| Crystal | Space group | System | Theory | Remark | Result |
|---|---|---|---|---|---|
| C2N5Zr7 | #12 | - | HSE06 | - | DOS within ~0.4 eV of E_F 0.231 states/eV per atom |
| ordered Mg2.5Zn0.5Ga | #194 | Au replacing Mg (4-fold site), 1 in every 30 substituted | PBEsol | - | DOS within ~0.4 eV of E_F 0.291 states/eV per atom |
| V2P | Pnma | Mo substituting for V (13-fold site), 1 in 16 | r²SCAN | - | DOS within ~0.4 eV of E_F 0.766 states/eV per atom |
| Nb3Si2 | #127 | Pt replacing Si, 1 in every 12 substituted | r²SCAN+rVV10 | - | DOS within ~0.4 eV of E_F 0.465 states/eV per atom |
| S3SeSnTi | #44 | As replacing Se, 1 in every 6 substituted | r²SCAN+SOC | - | DOS within ~0.4 eV of E_F 0.210 states/eV per atom |
| AsPd8V2 | #2 | Au replacing Pd (next to 1 As), 1 in every 24 substituted | r²SCAN | - | DOS within ~0.4 eV of E_F 0.717 states/eV per atom |
| ThSi2-type Si2Y | #141 | Sn replacing Y, 1 in every 10 substituted | r²SCAN | - | DOS within ~0.4 eV of E_F 0.423 states/eV per atom |
| Cu2GeHgSe2Te2 | #5 | Cd replacing Hg, 1 in every 4 substituted | r²SCAN+SOC | doubtful: the average over energy may be far from the value at the Fermi level itself, and can even change the other way | DOS within ~0.4 eV of E_F 0.090 states/eV per atom |
| ordered Ga0.5Al0.5As | #8 | neutral As-on-Ga antisite defect, supercell of 40 atoms | LDA | - | DOS within ~0.4 eV of E_F 0.377 states/eV per atom |
| AlCoFeNi | #216 | - | LDA | - | DOS within ~0.4 eV of E_F 1.047 states/eV per atom; spin polarization near the Fermi level -57.92 %; maximum local spin moment 2.548 μ_B |
| L12 Cu3Pd | - | Mo replacing Pd, with 25% molybdenum | LDA (VWN) | - | DOS within ~0.4 eV of E_F 0.635 states/eV per atom |
| Al4As2NP | #25 | - | PBEsol | - | DOS within ~0.4 eV of E_F 0.053 states/eV per atom |
| AuSb4Te7 | #164 | Bi replacing Sb (site 2 of 2), 1 in every 12 substituted | LDA | - | DOS within ~0.4 eV of E_F 0.358 states/eV per atom |
| CoGaPtTi | #160 | neutral Ga vacancy, supercell of 32 atoms | MGGAC | - | DOS within ~0.4 eV of E_F 0.450 states/eV per atom; spin polarization near the Fermi level -1.70 %; total magnetic moment per cell 1.373 μ_B; maximum local spin moment 1.745 μ_B |
| In3Ti4W | #123 | - | v2-sregTM | - | DOS within ~0.4 eV of E_F 0.756 states/eV per atom |
| CoFeGaSi | #216 | neutral Ga vacancy, supercell of 32 atoms | HSE06 | - | DOS within ~0.4 eV of E_F 0.124 states/eV per atom |
| GePd2 | #157 | Sn replacing Pd (11-fold site), 1 in every 18 substituted | r²SCAN | - | DOS within ~0.4 eV of E_F 0.236 states/eV per atom |
| AsCuGeS | #160 | P replacing As, with 12.5% phosphorus | HISS | - | DOS within ~0.4 eV of E_F 0.006 states/eV per atom |
| As3Sr5 | #193 | Zr replacing Sr (14-fold site), 1 in every 30 substituted | rev-vdW-DF2 | - | DOS within ~0.4 eV of E_F 0.373 states/eV per atom |
| ordered Ta2.5Nb0.5S4 | #6 | - | LDA | - | DOS within ~0.4 eV of E_F 0.407 states/eV per atom |
| Ga4GeSr2Zn3 | #115 | - | PBEsol | - | DOS within ~0.4 eV of E_F 0.321 states/eV per atom |
| AgGe4La2Pt3 | #115 | neutral Ge vacancy (site 2 of 3), supercell of 30 atoms | r²SCAN+SOC | - | DOS within ~0.4 eV of E_F 0.465 states/eV per atom |
| LaPd4Zn | #65 | neutral Pd vacancy (8-fold site), supercell of 36 atoms | PBEsol | - | DOS within ~0.4 eV of E_F 0.385 states/eV per atom |
| B6Fe2U | #71 | neutral B self-interstitial, supercell of 27 atoms | LDA | - | DOS within ~0.4 eV of E_F 0.791 states/eV per atom; spin polarization near the Fermi level 13.08 %; total magnetic moment per cell 2.01 μ_B; maximum local spin moment 0.841 μ_B |
| Ge5La2Pd3 | #15 | neutral Ge-on-Pd antisite defect (5-fold site), supercell of 40 atoms | PBEsol | - | DOS within ~0.4 eV of E_F 0.340 states/eV per atom |
| Yb5Au3 | I4/mcm | neutral Au-on-Yb antisite (4-fold site), 32-atom cell | PBEsol | doubtful | DOS within ~0.4 eV of E_F 6.306 states/eV per atom |
| CSi7 | #6 | P replacing Si (site 5 of 7), with 7.14% phosphorus | GFN1-xTB (tight binding) | - | DOS within ~0.4 eV of E_F 0.285 states/eV per atom |
| CaGa2Mg | #123 | Ag replacing Mg, 1 in every 8 substituted | HSEsol | - | DOS within ~0.4 eV of E_F 0.267 states/eV per atom |
| AgNi5Te8 | #119 | neutral Ni vacancy (4-fold site), supercell of 28 atoms | r²SCAN | - | DOS within ~0.4 eV of E_F 0.594 states/eV per atom |
| WMoCu2Al8 | P312 | In substituting for Al (next to 6 Al, 3 Cu and 3 W), 1 in 24 | HSE06 | - | DOS within ~0.4 eV of E_F 0.420 states/eV per atom |
| BiPd9Sn2 | #123 | - | r²SCAN+SOC | - | DOS within ~0.4 eV of E_F 0.342 states/eV per atom |
| Al4Au3SnY2 | #115 | neutral Al-on-Y antisite defect, supercell of 40 atoms | PBEsol | - | DOS within ~0.4 eV of E_F 0.334 states/eV per atom |